{"compound": "amorphous InGaZnO4", "system": "In atom (bonded to 6 O; 3.68 Å from the defect) at interstitial H (charge -1; as a hydroxyl; nearest metals Zn at 2.4 Å, Zn at 2.5 Å, Ga at 2.5 Å, Ga at 2.5 Å and In at 2.8 Å)", "method": "r2SCAN", "remark": "such values missed their lab check, which had only other elements; a learned potential made the glass; metals trap two of the electrons, and in HSE06 such forms are almost never as stable as charge +1", "¹¹⁵In quadrupolar coupling constant C_Q [MHz]": -86, "EFG asymmetry parameter η": 0.55}
{"compound": "amorphous phase of In-Ga-Zn-O with 2:1:1 cation stoichiometry", "system": "In atom (bonded to 6 O at 2.19 to 2.27 Å), defect-free, quenched sample 3", "method": "HSE06 on r²SCAN geometries", "remark": "such values missed their lab check, which had only other elements; a learned potential made the glass", "¹¹⁵In quadrupolar coupling constant C_Q [MHz]": -116}
{"compound": "amorphous phase of In-Ga-Zn-O with 3:1:1 cation stoichiometry", "system": "In atom (bonded to 5 O at 2.05 to 2.31 Å) (the lower in coupling of 2 such), defect-free, quenched sample 2", "method": "HSE06 on r²SCAN geometries", "remark": "such values missed their lab check, which had only other elements; a learned potential made the glass", "¹¹⁵In quadrupolar coupling constant C_Q [MHz]": -266}